First-principles data

hexagonal Zn4InGaO7 (space group P63/mmc), biaxial ε∥ = -1.2%, (0001) plane by DFT (PBEsol) (remark: doubtful) → static εr 11.0
orthorhombic CsCuSe (space group Cmcm), +1.2% strain applied along the [100] axis by r2SCAN meta-GGA → static εr 7.1
monoclinic ordered Cd0.5Hg0.25Zn0.25S (space group Cm) by DFT (PBEsol) (remark: doubtful) → static εr 12.2
CdSnSeO6 (space group P312) by DFT (PBEsol) (remark: doubtful) → static εr 12.5
trigonal Ca2ZnO3 (space group P-3m1) by DFT-LDA → static εr 18.9
rhombohedral InWN3 (space group R3c), at the lattice parameters of YWN3 by r2SCAN meta-GGA → static εr 47.1
tetragonal CsTl2NbSe4 (space group I-42m), at the lattice parameters of RbTl2NbSe4 by r2SCAN meta-GGA → static εr 14.6
rhombohedral Li3AuSe2 (space group R-3c) by r2SCAN meta-GGA → static εr 11.3
trigonal ZrGe2O6 (space group P-31m) by r2SCAN meta-GGA → static εr 20.5
orthorhombic Ba2SeS2 (space group Cmc21) by DFT (PBEsol) → static εr 20.2
tetragonal SrSiAs2 (space group I-42d) by r2SCAN meta-GGA → static εr 17.3
hexagonal Ba3BSbO3 (space group P63/mmc) by DFT (PBEsol) → static εr 14.4
Na2PdH6 (space group Fm-3m), +3% uniaxial strain along [001] by r2SCAN+D3(BJ) → static εr 6.8
rhombohedral Cd2Sc3InO8 (space group R-3m) by r2SCAN+D3(BJ) → static εr 13.6
tetragonal Hg2SiS4 (space group I-42m) by r2SCAN meta-GGA → static εr 17.9
BaSn2O3 (space group C2/c), +1.5% shear strain between [001] and [010] by DFT (PBEsol) → static εr 18.1